crystal & space group & system & method & result \\
\hline
infinite-layer NiLaO2 & - & under biaxial strain of -3% in the (100) plane & r²SCAN & density of states within about 0.2 eV of the Fermi level 0.123 states/eV per atom; spin polarisation near the Fermi level 51.41 %; largest spin moment on one atom 0.908 μB \\
ZnCaSi2 & R-3m, No. 166 & same cell size and shape as CaZnGa2 & HSE06 & density of states within about 0.2 eV of the Fermi level 0.384 states/eV per atom; mean Fermi velocity 6.616 10⁵ m/s \\
InPtZr6 & Pm-3, No. 200 & - & LDA & density of states within about 0.2 eV of the Fermi level 1.109 states/eV per atom \\
MgPtAs & F-43m & - & AM05 & density of states within about 0.2 eV of the Fermi level 0.425 states/eV per atom; mean Fermi velocity 7.134 10⁵ m/s; Drude plasma energy (mean over directions) 5.880 eV; resistivity times mean free path, ρλ (mean over directions) 11.10 10⁻¹⁶ Ω m² \\
TaZrN2 & P-3m1, No. 164 & - & PBEsol & density of states within about 0.2 eV of the Fermi level 0.405 states/eV per atom; mean Fermi velocity 4.953 10⁵ m/s; shear modulus (Hill average) 194.3 GPa; Young's modulus (Hill average) 476.2 GPa; elastic constant C11 521.1 GPa; elastic constant C12 144.0 GPa \\
Ti4NiAg & P4/mmm & - & r²SCAN+rVV10 & density of states within about 0.2 eV of the Fermi level 0.661 states/eV per atom \\
TiCuGaAl & Pmmm & on the lattice of HfCuGaAl & LDA & density of states within about 0.2 eV of the Fermi level 0.471 states/eV per atom; mean Fermi velocity 4.448 10⁵ m/s \\
NiFe2W & P4/mmm, No. 123 & at 2.5 gigapascals & AM05 & density of states within about 0.2 eV of the Fermi level 0.727 states/eV per atom; mean Fermi velocity 2.793 10⁵ m/s; spin polarisation near the Fermi level -52.58 %; largest spin moment on one atom 1.110 μB \\
HfTaInAl & P4mm & - & WC+SOC & density of states within about 0.2 eV of the Fermi level 0.505 states/eV per atom \\
zirconium disilicide & P6/mmm, No. 191 & - & LDA (VWN) & density of states within about 0.2 eV of the Fermi level 0.524 states/eV per atom; mean Fermi velocity 7.238 10⁵ m/s \\
Al2GaAg2 & P-3m1, No. 164 & - & PBEsol & density of states within about 0.2 eV of the Fermi level 0.356 states/eV per atom; Drude plasma energy (mean over directions) 6.826 eV; Drude plasma energy (in the basal plane) 7.146 eV; Drude plasma energy (along c) 6.137 eV; resistivity times mean free path, ρλ (mean over directions) 10.87 10⁻¹⁶ Ω m²; resistivity times mean free path, ρλ (in the basal plane) 10.14 10⁻¹⁶ Ω m² \\
NbSnS2Se2 & P-6m2 & at 1.5 GPa & TPSS & density of states within about 0.2 eV of the Fermi level 0.562 states/eV per atom \\